First-principles data

Formula, Space group, Theory, Result
LaIrO4, "P21/c, No. 14", r2SCAN meta-GGA, degree of elongation of the equilibrium particle shape 1.23; flatness of the equilibrium crystal habit 1.18; area fraction of the dominant facet family in the Wulff shape 27 %; area-weighted mean surface energy from the Wulff construction 0.95 J/m²; E_f of a 5 nm nanoparticle -1.952 eV/atom; particle sphericity from the Wulff construction 0.91
(11-2)-oriented FeSiB surface, "C2/m, No. 12", r2SCAN meta-GGA, E_surf 1.99 J/m²
LiCoV4O8, "R3m, No. 160", r2SCAN meta-GGA, elastic shear modulus 64 GPa; E 172 GPa
Bi4UNb10TcO36, "P-1, No. 2", r2SCAN meta-GGA, elastic shear modulus 66 GPa; E 157 GPa